## WS2 monolayer–Hf0.9Si0.1O1.45N0.36 interface
r2SCAN with hybrid band edges results
remark: a learned potential made the glass; this method failed its lab check
conduction band offset (Hf0.9Si0.1O1.45N0.36 relative to WS2): 1.685 eV
valence band offset (barrier for holes): 1.165 eV

## ErAuSn (100) on top of BaZrO3 (100)
r2SCAN+rVV10 with HSE06 band edges results
remark: 4f levels left out
VBM of ErAuSn relative to BaZrO3: 4.35 eV
CBM of ErAuSn relative to BaZrO3: -0.30 eV